DFT results

- isolated neutral O–Tc diatomic system, technetium projectile, oxygen target at rest, energies in the laboratory system, classical scattering by the repulsive branch of the lowest state identified: scalar-relativistic r2SCAN (remark: not checked against measurements) Sn at 712 eV 421 eV Å², Sn at 2136 eV 799 eV Å², Sn at 7120 eV 1380 eV Å², Sn at 21359 eV 1870 eV Å²
- an isolated pair of neutral S and Fe atoms, lowest electronic state found, classical scattering by the repulsive part of the potential, Fe striking S at rest, by laboratory energy: scalar-relativistic r2SCAN (remark: not checked against measurements) Sn at 274 eV 368 eV Å², Sn at 823 eV 676 eV Å², Sn at 2742 eV 1150 eV Å², Sn at 8226 eV 1600 eV Å²
- isolated neutral Ag–Cs diatomic system, cesium projectile, silver target at rest, energies in the laboratory system, classical scattering by the repulsive branch of the lowest state identified: scalar-relativistic r2SCAN (remark: not checked against measurements) Sn at 223 eV 604 eV Å², Sn at 670 eV 1190 eV Å², Sn at 2232 eV 2270 eV Å², Sn at 6696 eV 3670 eV Å²
- isolated neutral Si–Zn diatomic system, silicon projectile, zinc target at rest, energies in the laboratory system, classical scattering by the repulsive branch of the lowest state identified: scalar-relativistic r2SCAN (remark: not checked against measurements) Sn at 143 eV 179 eV Å², Sn at 429 eV 320 eV Å², Sn at 1430 eV 540 eV Å², Sn at 4289 eV 752 eV Å²
- isolated neutral Cr–La diatomic system, chromium projectile, lanthanum target at rest, energies in the laboratory system, classical scattering by the repulsive branch of the lowest state identified: scalar-relativistic r2SCAN (remark: not checked against measurements) Sn at 137 eV 227 eV Å², Sn at 412 eV 439 eV Å², Sn at 1374 eV 806 eV Å², Sn at 4123 eV 1280 eV Å²
- isolated neutral Ar–Ge diatomic system, argon projectile, germanium target at rest, energies in the laboratory system, classical scattering by the repulsive branch of the lowest state identified: scalar-relativistic r2SCAN (remark: not checked against measurements) Sn at 155 eV 265 eV Å², Sn at 465 eV 452 eV Å², Sn at 1550 eV 750 eV Å², Sn at 4650 eV 1090 eV Å²
- an isolated pair of neutral Li and Ca atoms, lowest electronic state found, classical scattering by the repulsive part of the potential, Ca striking Li at rest, by laboratory energy: scalar-relativistic r2SCAN (remark: not checked against measurements) Sn at 677 eV 295 eV Å², Sn at 2032 eV 390 eV Å², Sn at 6775 eV 491 eV Å², Sn at 20325 eV 492 eV Å²
- isolated neutral N–Re diatomic system, nitrogen projectile, rhenium target at rest, energies in the laboratory system, classical scattering by the repulsive branch of the lowest state identified: scalar-relativistic r2SCAN (remark: not checked against measurements) Sn at 108 eV 36.8 eV Å², Sn at 323 eV 69.7 eV Å², Sn at 1075 eV 121 eV Å², Sn at 3226 eV 173 eV Å²
- isolated neutral P–Pd diatomic system, palladium projectile, phosphorus target at rest, energies in the laboratory system, classical scattering by the repulsive branch of the lowest state identified: scalar-relativistic r2SCAN (remark: not checked against measurements) Sn at 444 eV 558 eV Å², Sn at 1331 eV 1070 eV Å², Sn at 4436 eV 1840 eV Å², Sn at 13307 eV 2670 eV Å²
- isolated neutral Cr–Sb diatomic system, antimony projectile, chromium target at rest, energies in the laboratory system, classical scattering by the repulsive branch of the lowest state identified: scalar-relativistic r2SCAN (remark: not checked against measurements) Sn at 334 eV 646 eV Å², Sn at 1003 eV 1190 eV Å², Sn at 3342 eV 2050 eV Å², Sn at 10025 eV 3220 eV Å²
- isolated neutral As–Nb diatomic system, arsenic projectile, niobium target at rest, energies in the laboratory system, classical scattering by the repulsive branch of the lowest state identified: scalar-relativistic r2SCAN (remark: not checked against measurements) Sn at 181 eV 402 eV Å², Sn at 542 eV 746 eV Å², Sn at 1806 eV 1320 eV Å², Sn at 5419 eV 2130 eV Å²
- isolated neutral Ga–Tl diatomic system, thallium projectile, gallium target at rest, energies in the laboratory system, classical scattering by the repulsive branch of the lowest state identified: scalar-relativistic r2SCAN (remark: not checked against measurements) Sn at 393 eV 720 eV Å², Sn at 1179 eV 1410 eV Å², Sn at 3931 eV 2640 eV Å², Sn at 11794 eV 4390 eV Å²